Computed values

1. hexagonal Hf3Pd3Bi2Sb (P-6): r2SCAN (remark: doubtful: the cell and its end members may not have kept one structure) excess enthalpy over a mechanical mixture of P-62m HfPdSb and P-62m HfPdBi -15.02 meV atom⁻¹